Calculated properties

Formula	Space group	Case	experimental value	Method	Calculated smallest direct gap [eV]
RbBeF3	P212121, orthorhombic	-	-	HSEsol	8.881
PBr5	Pbcm, orthorhombic	(010) surface, 8.8 Å thick	-	HISS+SOC	3.121
BaCaCdSb2	Cmc21, orthorhombic	-	-	DFT-HSE06	1.075
GeSi3	Pmmn, orthorhombic	(001) surface, 5.5 Å film with H-terminated surfaces	-	DFT-HSE06	2.725
anatase (TiO2)	-	(101) surface, 14.0 Å thick	bulk TiO2 (anatase, I41/amd): smallest direct gap = 3.5 eV	DFT-PBEsol	2.852
Ga2AlBAs4	Cm, monoclinic	-	-	r²SCAN+rVV10	0.923
Na4InBr5	I4/m, tetragonal	-	-	DFT-PBEsol	2.474
Al4AsSb3	P3m1, trigonal	(11-20) surface, 10.6 Å thick	-	EV93	1.509
CaCuBi	Pnma, orthorhombic	(010) surface, 6.9 Å thick	-	HISS	0.578
Zr2Se3Te	C2/m	sheet, 1 layer	-	HSE06+D3	0.711
Sn3GeS4Se4	Pm	sheet, 2 layers	-	HSEsol	1.234
Ba2NbN3	C2/c	(001) surface, 6.6 Å film	-	DFT-HSE06	2.592
SrV2O6	C2/m, monoclinic	(010) surface, 5.4 Å thick	-	r²SCAN+D3(BJ)	2.635
Cd2SSe	I41/amd, tetragonal	(110) surface, 3.9 Å thick	-	DFT-HSE06	1.846
Cd2Zn3S5	C2, monoclinic	-	-	DFT-r2SCAN	2.102
HfSn2S3Se3	R3, rhombohedral	-	-	HSE06+D3	1.637
Tl2HgSe2	Pbam, orthorhombic	(010) surface, 22.8 Å thick	-	HISS	1.728
RbK4F5	-	(110)-cut slab, ≈11-Å-thick layer, film plane {321} in the underlying cubic frame	-	DFT (LDA)	4.417
Hf2Zr2TiSe10	Cm, monoclinic	two-dimensional structure, 2 layers thick	-	HSE06+D3	0.924
Ge4S2SeTe	P21/m	(010) surface, 7.8 Å film	-	DFT-HSE06	1.156
SrMgSi	Pnma, orthorhombic	(100) surface, 7.7 Å thick	-	HSE12s	0.345
Ba2SeH2	P-3m1, trigonal	(10-11) surface, 13.9 Å thick	-	HISS	3.002
BiSb2GaSe6	Cm, monoclinic	two-dimensional structure, 2 layers thick	-	HSEsol+SOC	1.016
In3As2Sb	Cmc21	(110) surface, 4.3 Å film	-	DFT-HSE06	2.487